Calculated properties

Compound	Space group	Theory	Volume per atom [A^3/atom]
Ni<sub>3</sub>Pt<sub>7</sub>	P4/mmm, #123	r²SCAN	14.1